According to r2SCAN, a Zn atom (neighbours O at 1.98, 1.99, 2.17 and 2.20 Å; H at 1.67 Å; nearest metal Zn at 2.92 Å; 1.67 Å from the defect) at interstitial H (charge -1; as H on metal; nearest metals Zn at 1.7 Å, Zn at 2.0 Å, In at 2.0 Å, In at 2.8 Å and Zn at 3.3 Å) in amorphous indium zinc oxide with an atomic In:Zn ratio of 1:2 (remark: such values missed their lab check; a learned potential made the glass; it may ionize in a larger cell; usually not the lowest form at this charge) has a C_Q (e²qQ/h) of ⁶⁷Zn of -19.3 MHz and a quadrupolar asymmetry of 0.74.

At the rev-vdW-DF2 level, CCCH<sub>2</sub>CH<sub>2</sub>CH(O)CO(a) → CCCH<sub>2</sub>CH<sub>2</sub>CHO(a) + CO(a) on the iridium (100) surface (remark: this method missed its lab check) shows an intrinsic activation energy of the surface step, from the adsorbed reactant of 0.58 eV.

According to PBEsol on HSE06 geometries, substitutional Ag (Ag<sub>C</sub>) in cubic diamond (carbon) (charge -1, spin 1, about C3v symmetry, nucleus: C with 4 C at 1.47 to 1.56 Å, 2.64 Å from the atom with the most spin, mean of 3 alike) has an isotropic ¹³C hyperfine coupling constant of -5.69 MHz, a dipolar part of the ¹³C hyperfine interaction, (A∥ − A<sub>iso</sub>)/2 of 0.45 MHz and a Voronoi spin population of the atom of 0.000 electrons.

At the HSE06 level, a Rh-for-Hf substitution (Rh<sub>Hf</sub>) in baddeleyite-type hafnium dioxide (charge -2, spin 1/2, about C1 symmetry, nucleus: O with 3 Hf at 2.08 to 2.14 Å, 2.54 Å from the atom with the most spin) shows a principal component of A(¹⁷O) with the smallest absolute value of -32.8 MHz, a ¹⁷O A-tensor eigenvalue of intermediate magnitude of -32.8 MHz, an oxygen-17 hyperfine interaction tensor eigenvalue farthest from zero of -47.1 MHz and an A<sub>iso</sub>^core(¹⁷O) of 3.10 MHz.

At the r2SCAN on HSE06 geometries level, Ca on Al's site in α-Al2O3 [R-3c] (charge 0, spin 1/2, about C1 symmetry, nucleus: Al with 6 O at 1.85 to 1.97 Å, 2.85 Å from the atom with the most spin) shows an e²qQ/h of ²⁷Al of 1.13 MHz and a Voronoi spin population of the atom of -0.004 electrons.

At the LDA on r2SCAN+rVV10 geometries level, a free-standing (001) film of 6 cation layers cut from monoclinic (P21/c) HfO2 (2×1 cell, bare, doped with 1 Ce for Hf per 53 Å² cell, dopants in the middle layers) (remark: not checked against measurements) shows a doping energy per Ce atom, fluorite CeO<sub>2</sub> source and m-HfO<sub>2</sub> sink of 0.853 eV per Ce and a magnitude of the doping-induced change in the vacuum-level step of 0.01 eV.

At the LDA level, the antipolar Pbca phase of ZrO<sub>2</sub> with Mg and Nb substituted on 3.12% and 6.25% of the cation sites, respectively (cell and ions relaxed to zero stress, single Zr<sub>29</sub>Nb<sub>2</sub>MgO<sub>64</sub> SQS cell) (remark: not checked against measurements) shows a shortest pseudocubic lattice parameter of 4.971 Å, a second-longest pseudocubic lattice parameter of 5.020 Å and a long-axis lattice parameter of the pseudocubic cell of 5.197 Å.

According to HSE06, missing O atom near the interface of a Si<sub>4</sub>O<sub>5</sub>N<sub>2</sub> film on Si(001) (4.8 Å deep in the a-Si<sub>4</sub>O<sub>5</sub>N<sub>2</sub> layer measured from interface 2, bonded to 2 Si) (remark: one site in one model; one charge is only metastable; the carrier is trapped on other atoms nearby; its rebonding leaves an atom further out short of a bond; this method missed its lab check; includes rebonding) has a ΔQ (+1/0) of 18.5 amu^½ Å.

According to PBE0-D3(BJ)//ωB97X-D3(BJ), the gas-phase formation of IrH(acac)Br(CO) from Ir(acac)(CO) and HBr via oxidative addition (acac: acetylacetonate) (remark: the same calculation in ωB97M-V missed its lab check on transition metals' reaction enthalpies) has a ΔH<sub>rxn</sub> at 298 K of -224.5 kJ/mol.

At the PBEsol ΔSCF on r2SCAN+rVV10 geometries level, a Zr atom (in Cl3Zr; bonded to 3 Cl, and to 2 O of the surface) of the adsorbed product of the step O-H* + ZrCl4 → O-ZrCl3* + HCl on Ge(100)-(2×1) with every dimer capped by one OH and one H, the OH groups aligned on one side of the row (at a coverage of 0.78/nm²) (remark: not checked against measurements; the product may have lower forms; less sure, as electrons probably drifted into a level that the hole pulls down; less sure for a transition metal in a compound) shows a ΔBE(Zr 3d5/2) vs. gas-phase ZrCl<sub>4</sub> (reference Zr bonded to 4 Cl) of -2.89 eV.

At the HISS level, H interstitial in amorphous In-Si-O (In:Si = 14:1) (152-atom model no. 5) (remark: a learned potential made the glass; the activation energy is too high, to judge by measurements on In-Ga-Zn oxides) shows an E<sub>m</sub> (long-range, from the deepest site), q = +1 of 1.53 eV.

At the r2SCAN+rVV10 level, (In, Gd)-codoped w-AlN with In on 8.33% and Gd on 8.33% of cation sites (stress-free, single Al<sub>40</sub>In<sub>4</sub>Gd<sub>4</sub>N<sub>48</sub> special quasirandom structure, collective polarization reversal through the hexagonal-BN-like intermediate) (remark: not checked against measurements) shows a polarisation switching barrier of 279.0 meV per formula unit, a ΔE between final and initial polarization states, E<sub>final</sub> − E<sub>initial</sub>, with dopants kept on their original sites of 4.3 meV per formula unit and a c-axis spontaneous polarization, half the polarization change on switching of 125.7 μC/cm².

According to PBEsol, MnP-type NiSi with W substituted on Ni sites at the (011) twin boundary (solute coverage of one atom per 0.66 nm²) (remark: not checked against measurements) has a Rice-Wang change in work of separation per solute atom, solute at its most stable site on either fracture surface (negative if embrittling) of -0.07 eV.

At the ωB97M-V//ωB97X-D3(BJ) level, the metathesis reaction ScBr<sub>3</sub> + In(CH<sub>3</sub>)<sub>3</sub> → Sc(CH<sub>3</sub>)Br<sub>2</sub> + In(CH<sub>3</sub>)<sub>2</sub>Br in the gas phase (remark: not checked against measurements) shows a ΔH<sub>rxn</sub> at 298 K of 34.9 kJ/mol, a ΔG<sub>rxn</sub> (100 °C, 1 bar) of 29.2 kJ/mol, a ΔG<sub>rxn</sub> (200 °C, 1 bar) of 27.5 kJ/mol, a ΔG<sub>rxn</sub> (300 °C, 1 bar) of 25.7 kJ/mol and a ΔG<sub>rxn</sub> (400 °C, 1 bar) of 23.9 kJ/mol.

According to r2SCAN, a Ga atom (bonded to 4 O; 3.28 Å from the defect) at interstitial H (charge -1; as a hydroxyl; nearest metals Ga at 2.4 Å, Ga at 2.5 Å, Ga at 2.8 Å, In at 2.9 Å and In at 3.2 Å) in amorphous indium gallium oxide with an atomic In:Ga ratio of 1:2 (remark: not checked against measurements; a learned potential made the glass; metals trap two of the electrons, and in HSE06 such forms are almost never as stable as charge +1; includes a lasting rearrangement of the glass; without the cell's charged background, about 0.2 eV higher per unit of positive charge; with the core hole its sign may differ) has an initial-state Ga 1s core-level binding energy shift relative to the Ga average in the defect-free film of 0.15 eV and an initial-state Ga 1s core-level shift (CLS) from the same atom's binding energy in the pristine structure of -0.26 eV.

According to DD-RSH-CAM, a H-for-N substitution (H<sub>N</sub>) in silicon carbodiimide nitride (Si<sub>2</sub>CN<sub>4</sub>) [Aea2, no. 41] (substitutional site 8b, coordination number 1 with C ligands, mean bond length at the site 1.21 Å) (remark: a charge may not be stable; the carriers may be the host's own) has a (2-/3-) defect level above the top of the valence band of 7.14 eV, a (2-/3-) defect level below the bottom of the conduction band of 0.32 eV, a (3-/4-) defect level above the top of the valence band of 7.16 eV and a (3-/4-) defect level below the bottom of the conduction band of 0.30 eV.

At the HSE06 at r2SCAN's lattice level, the P–vacancy complex (P<sub>Si</sub>–v<sub>Si</sub>) in 4H-carborundum [P6<sub>3</sub>mc, no. 186] (4H polytype, charge -3, Cs symmetry, local vibrational mode: the highest of 3 found about its light atoms, mainly a stretch of C-P) (remark: the defect has a further local mode, which wasn't calculated) shows a harmonic frequency ω of 1049 cm-1.

According to B2GP-PLYP-D3(BJ)//ωB97X-D3(BJ), the gas-phase dissociative ionization e⁻ + BCl2(iPr-amd) → BCl2 + iPr-amd⁺ (rearranged) + 2 e⁻ (iPr-amd: N,N'-diisopropylacetamidinato) (remark: not checked against measurements) has a reaction threshold energy from thermochemistry at 0 K of 10.86 eV.

According to PBEsol, Pt at the Σ11 (113)[1-10] symmetric tilt grain boundary in fcc Cu (one solute atom per 0.85 nm²) (remark: only its sign in r2SCAN was checked against measurements) has a free-surface minus interface segregation energy per solute atom (Rice-Wang, negative = embrittling), with the solute at its as-cleaved surface site of 0.38 eV.

According to LDA on r2SCAN+rVV10 geometries, the Pt(111)/wz-Al<sub>0.67</sub>Sc<sub>0.33</sub>N(0001)/Pt(111) heterostructure under short-circuit conditions (8 cation planes, ordered alloy with zigzag chains of the minority cation, fcc Pt strained to the film, abrupt single-domain model, all outermost cations at the top interface replaced by Hf, polarization pointing away from the top interface) (remark: not checked against measurements) has an internal electric field along the film normal (positive along the polarization) of -2.9 MV/cm.

According to LAK on r2SCAN geometries, an O atom (bonded to 3 In and 1 Zn at 1.92 to 2.64 Å) in amorphous indium zinc oxide with an atomic In:Zn ratio of 2:1 (quenched, defect-free, sample ID 3) (remark: such values missed their lab check; a learned potential made the glass) has a NQCC C_Q for ¹⁷O of 2.28 MHz.

At the harmonic transition-state theory on r2SCAN+rVV10//rev-vdW-DF2 level, the reaction Rh(CH3C(O)CHC(CH2)O)(cod)* → Rh(cod)* + CH3C(O)CHC(CH2)O* on Rh(100) (cod: 1,5-cyclooctadiene) (remark: the same calculation in rev-vdW-DF2 missed its lab check on barriers; the saddle has no imaginary mode on a rigid slab; the barrier may be too low, as DFT didn't follow the whole path) shows a base-10 logarithm of the per-site reverse rate constant in s⁻¹ at 300 °C and unit coverages of 6.3.

According to r2SCAN, Cl on O's site in amorphous InGaZnO4 of low density (5.24 g/cm³) (at an O site originally bonded to Zn at 1.99 Å, Zn at 2.00 Å, In at 2.05 Å, In at 2.16 Å) (remark: a learned potential made the glass; not checked against measurements; one site in one model; includes a lasting rearrangement of the glass) has a Fermi level, counted upwards from the conduction band minimum, at which the ion takes two electrons and parts into a neutral O vacancy and a distant ion (charge +1) of 0.54 eV.

According to ωB97X-D3(BJ), gaseous Cr(CO)4(OH2) (name: aquatetracarbonylchromium) has a zero-point vibrational energy of 1.618 eV.